## densified amorphous SiO2, reaction Si-O + H2O → Si-OH + H-O of one molecule with one Si-O bond, at one 1.62 Å bond picked for a low transition state, with the attacked Si bonded to 4 O, and the leaving O to 2 Si at an angle of 138° to the bond, with the molecule beside it, before it reacts
r2SCAN+rVV10 results
remark: the glass is a bond-switching model
r(Si_attacked–O_leaving): 1.70 Å
distance between the attacked Si and the O of the molecule: 1.84 Å
separation of the migrating hydrogen from the molecule-derived oxygen: 0.99 Å
distance between the leaving-group oxygen and the transferring hydrogen: 2.43 Å